HSE06 run on wurtzite GaN in P63mc, No. 186, substitutional magnesium on the gallium site, charge 0, spin 1/2, about C1 symmetry, nucleus: Ga with 4 N at 1.90 to 1.96 Å, 1.9 Å from the atom with the most spin, mean of 2 alike (remark: may not be the lowest state of this charge; the cell is far too small for this state; the isotropic part lacks core polarization) finished: principal ⁶⁹Ga hyperfine value (smallest in size) = -29.3 MHz, principal ⁶⁹Ga hyperfine value (middle in size) = -30.6 MHz, principal ⁶⁹Ga hyperfine value (largest in size) = -32.0 MHz